Simulation summary

an optimally tuned hybrid (PBE-based, with a spin-orbit correction) predicts that AgHg2GaS4 [I-42m] has a computed energy difference ΔE$_{g}$ between the smallest direct and fundamental band gaps using the optimally tuned (OT) hybrid of 0.00 eV.

HSE06 gives ZnGeTeO$_{6}$ [#150] a computed minimum direct band gap of 3.75 eV, a computed SOC-corrected band gap of 3.75 eV, a theoretical density of 6.35 g/cm³ and a signed distance to the hull of all other phases (positive above) of -4 meV atom⁻¹.